Within r²SCAN, cubic MnZn3Pt12 in Im-3m, No. 229 is found to have a ρ of 18.16 g/cm^3, an average nearest-neighbour interatomic distance of 2.753 Å, a lattice parameter a of 7.797 Å and a ⟨d_NN⟩ (Zn site, 12-fold coordination) of 2.755 Å.
Within r2SCAN+D3(BJ), monoclinic TaTiVHfS8 in P2/m, No. 10 is found to have a ρ of 4.977 g/cm^3, an average nearest-neighbour interatomic distance of 2.438 Å, a lattice parameter a of 5.993 Å, a b lattice parameter of 3.449 Å, a length of lattice vector c of 11.54 Å and a conventional unit-cell parameter β of 90.00 °.
Within GGA-PBEsol, tetragonal URuSn5 in P4/mmm, No. 123 is found to have a ρ of 9.842 g/cm^3, an average nearest-neighbour interatomic distance of 2.873 Å, a lattice parameter a of 4.561 Å, a length of lattice vector c of 7.565 Å and an average Sn-site bond length (first coordination sphere) of 3.138 Å.
Within r2SCAN+D3(BJ), trigonal GeF2O3S2 in P3_121, No. 152 is found to have a ρ of 2.628 g/cm^3, an average nearest-neighbour interatomic distance of 1.619 Å, a lattice parameter a of 6.638 Å, a length of lattice vector c of 11.06 Å and a ⟨d_NN⟩ (Ge site, 2-fold coordination) of 1.746 Å.
TiNb15 in Pm-3m (+0.8% biaxial strain in the (110) plane) was studied in r²SCAN, where its ρ equals 8.297 g/cm^3, its average nearest-neighbour interatomic distance equals 2.837 Å, its min. Ti–1NN distance equals 2.860 Å, its longest Ti bond length in the first coordination shell equals 2.889 Å and its lattice strain perpendicular to the (110) planes equals -1.165 %.
orthorhombic CrSI in Pmmn, No. 59 was studied in rev-vdW-DF2, where its ρ equals 4.629 g/cm^3, its average nearest-neighbour interatomic distance equals 2.489 Å, its lattice parameter a equals 3.680 Å, its b lattice parameter equals 4.680 Å, its length of lattice vector c equals 8.787 Å and its ⟨d_NN⟩ (I site, 2-fold coordination) equals 2.702 Å.
tetragonal UAg2Si2 in I4/mmm, No. 139 was studied in GGA-PBEsol, where its ρ equals 9.601 g/cm^3, its average nearest-neighbour interatomic distance equals 2.551 Å, its lattice parameter a equals 4.019 Å, its length of lattice vector c equals 10.92 Å and its ⟨d_NN⟩ (Ag site, 4-fold coordination) equals 2.561 Å.
Zr2PdCu in P4/mmm was studied in r²SCAN, where its ρ equals 8.170 g/cm^3, its average nearest-neighbour interatomic distance equals 2.842 Å, its lattice parameter a equals 3.332 Å, its length of lattice vector c equals 6.451 Å and its ⟨d_NN⟩ (Zr site, 8-fold coordination) equals 2.856 Å.
tetragonal Hf3FeIr2 in P4/mmm, No. 123 was studied in GGA-PBEsol, where its ρ equals 16.46 g/cm^3, its average nearest-neighbour interatomic distance equals 2.760 Å, its lattice parameter a equals 3.244 Å, its length of lattice vector c equals 9.355 Å and its ⟨d_NN⟩ (Ir site, 8-fold coordination) equals 2.792 Å.
Within r²SCAN, tetragonal LiTiZr2O6 in I4/m, No. 87 is found to have a ρ of 5.453 g/cm^3, an average nearest-neighbour interatomic distance of 1.941 Å, a lattice parameter a of 5.258 Å, a length of lattice vector c of 7.341 Å and a ⟨d_NN⟩ (Zr site, 4-fold coordination) of 2.188 Å.
Within r²SCAN, Pd3Ge in P63/mmc is found to have a ρ of 11.01 g/cm^3, an average nearest-neighbour interatomic distance of 2.707 Å, a lattice parameter a of 5.571 Å, a length of lattice vector c of 4.397 Å and a ⟨d_NN⟩ (Pd site, 12-fold coordination) of 2.757 Å.
monoclinic Pd5Sn in C2/m, No. 12 was studied in r²SCAN, where its ρ equals 11.50 g/cm^3, its average nearest-neighbour interatomic distance equals 2.790 Å, its lattice parameter a equals 4.852 Å, its b lattice parameter equals 8.494 Å, its length of lattice vector c equals 4.813 Å and its conventional unit-cell parameter β equals 108.6 °.
Within r²SCAN, Hf2Mn2Zn in Immm is found to have a ρ of 11.15 g/cm^3, an average nearest-neighbour interatomic distance of 2.422 Å, a lattice parameter a of 3.980 Å, a b lattice parameter of 5.162 Å, a length of lattice vector c of 7.715 Å and a ⟨d_NN⟩ (Mn site, 10-fold coordination) of 2.670 Å.
orthorhombic Au2Cu3 in Fdd2, No. 43 was studied in r²SCAN, where its ρ equals 13.76 g/cm^3, its average nearest-neighbour interatomic distance equals 2.550 Å, its lattice parameter a equals 8.982 Å, its b lattice parameter equals 12.89 Å, its length of lattice vector c equals 4.873 Å and its shortest Au–X distance (X any atom) equals 2.604 Å.
rhombohedral RuInF6 in R-3m, No. 166 was studied in GGA-PBEsol (remark: not the ground state), where its ρ equals 4.462 g/cm^3 and its average nearest-neighbour interatomic distance equals 2.001 Å.
hexagonal HgTe in P6_3/mmc, No. 194 (at 2 GPa) was studied in GGA-PBEsol, where its ρ equals 8.523 g/cm^3 and its dilatation ΔV/V equals -4.891 %. When HgTe (F-43m) at ambient pressure is measured, the density is 8.079 g/cm³ (single crystal, 290 K).
tetragonal PbCdTe2 in P-4m2, No. 115 was studied in GGA-PBEsol, where its ρ equals 5.988 g/cm^3, its average nearest-neighbour interatomic distance equals 2.932 Å, its lattice parameter a equals 4.709 Å, its length of lattice vector c equals 14.38 Å and its ⟨d_NN⟩ (Pb site, 4-fold coordination) equals 3.105 Å.
rhombohedral B5P2BiSb2 in R3m, No. 160 was studied in r²SCAN, where its ρ equals 5.907 g/cm^3, its average nearest-neighbour interatomic distance equals 2.104 Å, its lattice parameter a equals 3.561 Å, its length of lattice vector c equals 43.67 Å and its ⟨d_NN⟩ (Bi site, 4-fold coordination) equals 2.279 Å.
Within r²SCAN, tetragonal WGeO4 in P4/mmm, No. 123 is found to have a ρ of 9.216 g/cm^3, an average nearest-neighbour interatomic distance of 2.100 Å, a lattice parameter a of 3.428 Å, a length of lattice vector c of 4.914 Å and a ⟨d_NN⟩ (W site, 4-fold coordination) of 2.095 Å.
Within r²SCAN, monoclinic ordered Be2MgSe0.5Te2.5 in Cm, No. 8 is found to have a ρ of 4.425 g/cm^3, an average nearest-neighbour interatomic distance of 2.437 Å, a lattice parameter a of 13.73 Å, a b lattice parameter of 4.115 Å, a length of lattice vector c of 11.82 Å and a conventional unit-cell parameter β of 115.7 °.
tetragonal MgGeP2 in P-4m2, No. 115 was studied in r²SCAN, where its ρ equals 3.013 g/cm^3 and its average nearest-neighbour interatomic distance equals 2.394 Å. In the lab, MgGeP2 (sphalerite, F-43m) shows a density of 2.92 g/cm³ (298 K, X-ray).
Within GGA-PBEsol, tetragonal ordered Sr0.5Ca0.5Au2Sn2 in P4mm, No. 99 is found to have a ρ of 9.562 g/cm^3, an average nearest-neighbour interatomic distance of 2.850 Å, a lattice parameter a of 4.586 Å, a length of lattice vector c of 11.48 Å and a ⟨d_NN⟩ (Ca site, 17-fold coordination) of 3.610 Å.
Within GGA-PBEsol, monoclinic Ba5YC6 in C2/m, No. 12 is found to have a ρ of 5.243 g/cm^3, an average nearest-neighbour interatomic distance of 2.582 Å, a lattice parameter a of 6.790 Å, a b lattice parameter of 12.08 Å, a length of lattice vector c of 6.991 Å and a conventional unit-cell parameter β of 110.6 °.
orthorhombic MgZr7 in Immm, No. 71 was studied in r²SCAN, where its ρ equals 5.906 g/cm^3, its average nearest-neighbour interatomic distance equals 3.005 Å, its lattice parameter a equals 3.127 Å, its b lattice parameter equals 9.887 Å, its length of lattice vector c equals 12.06 Å and its ⟨d_NN⟩ (Mg site, 14-fold coordination) equals 3.375 Å.